[r²SCAN] SrInO2(NO2) (#1): average volume per atom = 14 Å3/atom
[r²SCAN] Ti7Mn2Cu3O2 (titanium manganese copper oxide) (#74): ρ = 6.07 g/cm^3, E_coh = 4.97 eV atom⁻¹, D(EF) = 0.543 per eV per atom
[r2SCAN+rVV10] Na6P4O10·4H2O (P-1): average volume per atom = 11 Å3/atom
[r²SCAN] intermetallic Ti2MoFe6 (#141): average volume per atom = 13 Å3/atom